Calculated properties

Crystal; Space group; Method; Volume-specific absorption cross-section σ_abs/V of a small sphere in H₂O (400–700 nm) [μm²/μm³]; Volume-specific absorption cross-section σ_abs/V of a small sphere in H₂O (700–1350 nm) [μm²/μm³]
Sr2Rh4Sn3Ge; P-4m2; DFT (r2SCAN); 28; 5.3
Y2CoSi3; P6/mmm; DFT (r2SCAN); 14; 6.9
La2Ir2Zn3; C2/m; DFT (r2SCAN); 15; 5.4
La2Cu3Si; Fmmm; DFT (r2SCAN); 24; 5.6
NbAs2; C2/m; DFT (r2SCAN); 6.8; 2.7
CuAu4Zn2Ge; R-3m; DFT (r2SCAN); 13; 3.1
Rh2CuGa; Fm-3m; DFT (r2SCAN); 17; 6.5
LaMgNiSn2; P4/nmm; DFT (r2SCAN); 15; 5.7
CaAl3; Pmmn; DFT (r2SCAN); 9.4; 3.2
Mn6GaGe; P-6m2; DFT (r2SCAN); 14; 5.5
BaVN3; Cmcm; DFT (r2SCAN); 17; 3.1
Pd3Ag8; C2/m; DFT (r2SCAN); 28; 5.2
BaNi2SbAs; P4/nmm; DFT (r2SCAN); 21; 9.8
AcTl2O; P4/nmm; r2SCAN+rVV10; 20; 4.8
CaPdPt3B; P6/mmm; DFT (r2SCAN); 17; 5.2
RuIr2; I4/mmm; DFT (r2SCAN); 6.5; 1.9
Sr2Pt3Sn; R-3m; DFT (r2SCAN); 28; 4.6
Sc2Co; I4/mmm; DFT (r2SCAN); 16; 5.5
Sc2SnC; R-3m; DFT (r2SCAN); 16; 5.1
AuPbSb; P63mc; r2SCAN+rVV10; 11; 2.3
Ge4Te2SeS; Fmm2; r2SCAN+rVV10; 9.2; 1.6
Ta2NiSi2; C2/m; DFT (r2SCAN); 12; 4.6
Al; R-3m; DFT (r2SCAN); 1.9; 0.64
Sc4PdGa3; Pmm2; DFT (r2SCAN); 21; 5.7